DFT results

NbVFe2 (P4/mmm), (110) surface plane, film thickness 5.9 Å; r2SCAN (remark: doubtful); net magnetization 0.47 Bohr magnetons per atom
BaAgCrTe3 (P2_1/m), (001) surface plane, film thickness 9.5 Å; HISS; net magnetization 0.50 Bohr magnetons per atom
PuSb (Fm-3m), (110) surface, 10.9 Å film; BLYP; net magnetization 2.53 Bohr magnetons per atom
YCo2In (Pmma); PBEsol; net magnetization 0.55 Bohr magnetons per atom